Simulation summary

- C54 titanium disilicide [Fddd, orthorhombic], (001) face, thickness t = 12.8 Å: r2SCAN density of states within about 0.2 eV of the Fermi energy 0.518 states/eV per atom
- titanium(III) oxychloride [Pmmn, orthorhombic], two-dimensional structure, 1-layer: LDA density of states within about 0.2 eV of the Fermi energy 0.515 states/eV per atom
- CrSi₄W [Cmmm, orthorhombic], (100) face, thickness t = 9.0 Å: PBEsol (remark: doubtful) density of states within about 0.2 eV of the Fermi energy 0.646 states/eV per atom
- Ta₃Ti [Fm3̄m, cubic]: r2SCAN density of states within about 0.2 eV of the Fermi energy 1.636 states/eV per atom, Fermi-surface average of vF 4.301 10⁵ m/s
- B4N2PAs [P3m1]: LDA density of states within about 0.2 eV of the Fermi energy 0.057 states/eV per atom
- In₂Mg [C2/m, monoclinic], (010) face, thickness t = 6.5 Å: r2SCAN+D3(BJ) density of states within about 0.2 eV of the Fermi energy 0.521 states/eV per atom
- AlGaPSb [R3m, rhombohedral]: PBE density of states within about 0.2 eV of the Fermi energy 0.055 states/eV per atom
- Ga₃Ti, (100) slab, thickness: approx. 8 Å: PBEsol density of states within about 0.2 eV of the Fermi energy 0.725 states/eV per atom